{"compound": "GeSi3", "space_group": "Fmm2", "system": "-1% uniaxial strain along [001]", "method": "Tersoff (force field)", "strain energy per atom [meV atom⁻¹]": 0.423, "uniaxial tensile stress (negative in compression) [GPa]": -0.615}
{"compound": "antifluorite Mg2Pb", "system": "(001) plane strained biaxially by -1.5%", "method": "PET-OMat-S (machine-learned potential)", "remark": "without LO-TO splitting", "highest Γ-point phonon frequency [cm^-1]": 204}
{"compound": "In2GaN3 (indium gallium nitride)", "space_group": "P-3m1", "system": "(10-10) plane strained biaxially by +1.5%", "method": "LDA", "remark": "without LO-TO splitting", "highest Γ-point phonon frequency [cm^-1]": 561}
{"compound": "ordered PtS0.5Se1.5", "space_group": "P2_1/m", "system": "uniaxial [001] strain of -1.5%", "method": "PBE+D3(BJ)", "longest Pt bond length in the first coordination shell [Å]": 2.524, "average strain perpendicular to the loading direction [%]": 0.623}
{"compound": "WSSe", "system": "sheet, -2.4% biaxial strain in its plane", "method": "WC", "remark": "doubtful", "electron affinity [eV]": 4.0}
{"compound": "MgCdZn2S4", "space_group": "P3m1", "method": "GGA-PBE", "E_f [eV/atom]": -0.9}
{"compound": "ZnS (zinc sulfide)", "space_group": "P6_3mc", "system": "uniaxial [0001] strain of -0.75%", "method": "GGA-PBEsol", "computed E_gap [eV]": 2.1, "experiment": "unstrained ZnS (phase not stated): band gap 3.7 eV (298 K)"}
{"compound": "Cu-Al-Sn compound Cu2AlSn", "space_group": "P-6m2", "system": "keeping the Au2AlSn lattice", "method": "GGA-PBEsol", "mean NN distance [Å]": 2.655, "average of the 8 shortest interatomic distances from the Cu site [Å]": 2.766}
{"compound": "NiHg", "space_group": "Pm-3m", "method": "GGA-PBE", "electronic DOS in a window of about ±0.2 eV centered on the Fermi energy [states/eV per atom]": 0.653, "mean carrier speed at the Fermi energy [10⁵ m/s]": 4.957}
{"compound": "Co3AlF12 (cobalt aluminum fluoride)", "space_group": "Im-3m", "method": "PBE+U", "lattice parameter along the a axis [Å]": 7.583}
{"compound": "AgCuBr2", "space_group": "P3m1", "system": "+1.5% biaxial strain in the (0001) plane, other dimensions held", "method": "GGA-PBE", "mean NN distance [Å]": 2.556, "d_min(Cu–first shell) [Å]": 2.480, "longest Cu bond length in the first coordination shell [Å]": 2.554}
{"compound": "Nb2O4Se", "space_group": "C2/m", "system": "at 6 GPa", "method": "WC", "average volume per atom [Å³ per atom]": 20}
{"compound": "Cs2CdTe2O6", "space_group": "R-3m", "method": "HSE06@PBE", "computed lowest direct bandgap [eV]": 4.918}
{"compound": "ordered ScIn0.5Ga0.5O3", "space_group": "R3", "system": "uniaxial [1-100] strain of +1.5%", "method": "r²SCAN", "CBM effective mass [m₀]": 0.44}
{"compound": "MgSiCSe", "space_group": "R3m", "method": "GGA-PBEsol", "remark": "doubtful", "average distance from the Si site to its first coordination shell [Å]": 1.705}
{"compound": "TaNbCN", "space_group": "P3m1", "system": "-3.6% biaxial strain in the (10-10) plane", "method": "revPBE", "average volume per atom [Å³ per atom]": 14}